DFT results

According to HISS, O_i near the a-HfO₂/a-In₃GaZn₂O₈ interface (0.3 Å into the amorphous In3GaZn2O8 from interface 2, bonded to 1 Hf + 1 In + 1 O at charge 0, bonded to 2 Hf + 1 In at charge -2) (remark: one site in one model; a metastable level in HSE06; not converged with the cell's size; its depth differs with its charge; the same calculation in HSE06 missed its lab check) has a (-1/-2) charge transition level above the VBM of amorphous In₃GaZn₂O₈ of 1.94 eV.